Computed values

HfTa2C2Si (space group P-3m1) by MACE-MPA-0 (machine-learned potential) -> E_form -0.6 eV atom⁻¹
ordered Hf0.5Ti0.5Sb0.5P0.5 (space group P-6m2), ordered, space group P3m1, 5% unlike pairs by WC (remark: doubtful: it includes the strain energy of another functional's geometry) -> E_form -1.0 eV atom⁻¹